{"formula": "K3Ag2O4", "sg": "Cmcm, No. 63", "xc": "r²SCAN", "E above hull [meV per atom]": 0.0, "cohesion energy [eV atom⁻¹]": 3.10, "volumetric mass density [g/cm3]": 3.92}
{"formula": "Sc2SeS", "sg": "R3m", "xc": "r²SCAN", "interband imaginary permittivity ε″ at 0.5 eV": 64, "interband imaginary permittivity ε″ at 0.75 eV": 54, "interband imaginary permittivity ε″ at 1 eV": 33, "interband imaginary permittivity ε″ at 1.25 eV": 22, "interband imaginary permittivity ε″ at 1.5 eV": 19, "interband imaginary permittivity ε″ at 2 eV": 8.0}
{"formula": "Ag2HgGeS4", "sg": "I-42m", "xc": "r²SCAN", "elastic stiffness C11 [GPa]": 73.0, "elastic stiffness C12 [GPa]": 54.5, "elastic stiffness C13 [GPa]": 53.6, "elastic stiffness C33 [GPa]": 76.8, "elastic stiffness C44 [GPa]": 19.9, "elastic stiffness C66 [GPa]": 25.8}
{"formula": "La2NiGa", "sg": "P21/m", "xc": "r²SCAN", "elastic stiffness C46 [GPa]": 2.8}